Calculated properties

Mg2Cd2SeTe3 [P3m1], +3% shear strain between [1-100] and [11-20]
functional: r²SCAN
mean nearest-neighbour distance: 2.744 Å
shortest bond length from Se to its first coordination sphere: 2.660 Å
longest Se–neighbour distance in the first coordination sphere: 2.697 Å

AgLa2Y [I-4m2], on the lattice of MgLa2Y
functional: r²SCAN
mean nearest-neighbour distance: 3.556 Å
mean Ag-site bond distance (CN = 12): 3.584 Å